Zr₈O₃N₂ (C2/m) by phonons alone in r2SCAN, at 300 K => electron mean free path λ at 300 K (r2SCAN, with any SOC correction) 3.8 nm, resistivity due to electron-phonon scattering at 300 K 115.91 μΩ cm
hR24-tungsten triboride (R3̄m) by the Boltzmann equation for a metal (on r2SCAN's electron-phonon coupling, with PBEsol's spin-orbit correction) => electron mean free path λ at 300 K (r2SCAN, with any SOC correction) 21.7 nm, resistivity due to electron-phonon scattering at 300 K 18.09 μΩ cm, electrical resistivity of a square nanowire 8 nm wide at 300 K (r2SCAN, with any SOC correction) 54.1 μΩ cm, electron Drude lifetime τ_D at T = 300 K from r2SCAN, with spin–orbit correction if any 33.1 fs, resistivity along the most resistive direction divided by that along the least resistive (r²SCAN, any spin-orbit correction included) 1.23, ρ_ph(300 K) along the best-conducting direction (r2SCAN, SOC-corrected where applicable) 15.87 μΩ cm
ZrSnTe (zirconium tin telluride) (P4/nmm) by the Boltzmann equation for a metal (on r2SCAN's electron-phonon coupling, with PBEsol's spin-orbit correction) => electron mean free path λ at 300 K (r2SCAN, with any SOC correction) 14.0 nm, resistivity due to electron-phonon scattering at 300 K 37.14 μΩ cm, electrical resistivity of a square nanowire 8 nm wide at 300 K (r2SCAN, with any SOC correction) 73.3 μΩ cm, electron Drude lifetime τ_D at T = 300 K from r2SCAN, with spin–orbit correction if any 36.0 fs, resistivity along the most resistive direction divided by that along the least resistive (r²SCAN, any spin-orbit correction included) 9.21, ρ_ph(300 K) along the best-conducting direction (r2SCAN, SOC-corrected where applicable) 26.10 μΩ cm
Zr₄SiN₂ (Cmcm) by phonons alone in r2SCAN, at 300 K => electron mean free path λ at 300 K (r2SCAN, with any SOC correction) 3.6 nm, resistivity due to electron-phonon scattering at 300 K 67.60 μΩ cm
YZrN₂ (yttrium zirconium nitride) (R3̄m) by phonons alone in r2SCAN, at 300 K => electron mean free path λ at 300 K (r2SCAN, with any SOC correction) 9.0 nm, intrinsic (phonon-limited) resistivity ρ_e-ph at T = 300 K (r²SCAN plus SOC correction, if any) 13.77 μΩ cm
Ni₃InN (nickel indium nitride) (Pm3̄m) by phonons alone in r2SCAN, at 300 K => electron mean free path λ at 300 K (r2SCAN, with any SOC correction) 10.8 nm, resistivity due to electron-phonon scattering at 300 K 25.55 μΩ cm
ScTi₂N₃ (scandium titanium nitride) (P3̄m1) by phonons alone in r2SCAN, at 300 K => electron mean free path λ at 300 K (r2SCAN, with any SOC correction) 4.8 nm, resistivity due to electron-phonon scattering at 300 K 27.33 μΩ cm
intermetallic ScTcAl (Imma) by phonons alone in r2SCAN, at 300 K => electron mean free path λ at 300 K (r2SCAN, with any SOC correction) 4.7 nm, resistivity due to electron-phonon scattering at 300 K 24.93 μΩ cm